DFT-LDA run on InGa3As3N (Pm) (remark: doubtful: it includes the strain energy of another functional's geometry) finished: formation energy = -0.3 eV per atom
DFT-LDA run on ZrRuTe (F-43m) finished: volume = 20 Å³ per atom
HSE06 hybrid DFT run on trigonal IrPt₂Al₂ (P3̄m1, #164) finished: formation energy = -1.0 eV per atom
DFT (PBEsol) run on monoclinic TaAl (P2₁/m, #11) finished: density of states within about 0.2 eV of the Fermi level = 0.497 states/eV per atom, mean Fermi velocity = 4.231 10⁵ m/s, Drude plasma energy (mean over directions) = 4.267 eV, resistivity times mean free path, ρλ (mean over directions) = 14.05 10⁻¹⁶ Ω m²
r2SCAN meta-GGA run on tetragonal In₄AlSb₅ (I4̄m2, #119) finished: hole mass (harmonic mean over directions) = 0.063 m_e
PET-OMAD-S (machine-learned potential) run on cubic AgS₂ (Pa3̄, #205) finished: longitudinal speed of sound in a polycrystal = 4.152 km/s, transverse speed of sound in a polycrystal = 1.685 km/s, elastic Debye temperature = 213.1 K
DFT-LDA run on monoclinic BaAg₂SiSe₂Te₂ (C2, #5) finished: formation energy = -0.6 eV per atom
mBEEF run on orthorhombic In₄AlAs₅ (Imm2, #44) finished: hole mass (harmonic mean over directions) = 0.085 m_e
DFT-LDA run on Sn2Sb2Te5 (P-3m1) (remark: without LO-TO splitting) finished: highest zone-center phonon = 161 cm⁻¹
EAM (force field) run on cubic PtCuAl₂ (Fm3̄m, #225) finished: elastic constant C11 = 58.59 GPa, elastic constant C12 = 113.0 GPa, elastic constant C44 = 39.79 GPa
r2SCAN meta-GGA run on trigonal TaV₂SiC₄ (P3m1, #156), (101̄0) in-plane biaxial strain of -2% (remark: without LO-TO splitting) finished: highest zone-center phonon = 777 cm⁻¹
DFT (PBEsol) run on rhombohedral BaPd₂Sn (R3̄m, #166), same cell size and shape as BaRh₂Sn finished: calculated band gap = 0.0 eV
DFT-LDA run on trigonal CaAu₂Se₂ (P3̄m1, #164) finished: shear modulus (Hill average) = 9.86 GPa, Young's modulus (Hill average) = 28.05 GPa, elastic constant C11 = 138.9 GPa, elastic constant C12 = 99.45 GPa, elastic constant C13 = 33.63 GPa, elastic constant C33 = 50.19 GPa
r2SCAN+D3(BJ)-ATM run on rhombohedral RbMgN₃O₆ (R3, #146) (remark: without LO-TO splitting) finished: highest zone-center phonon = 1415 cm⁻¹
HSE06 hybrid DFT run on hexagonal Pt₅Al (P6̄2m, #189), same cell size and shape as Pt₅In finished: lowest optical phonon at the zone centre (negative if imaginary) = 38.60 cm⁻¹
HSE06 hybrid DFT run on monoclinic Y₄ZrScZn₆ (C2/m, #12) finished: calculated band gap = 0.0 eV